DFT results

1. Zr4BN in Imma, no. 74: GGA-PBEsol bulk modulus 127 GPa